HSE12 gives rhombohedral Al₃In₄N₆As (#160) a volume of 15 Å³ per atom.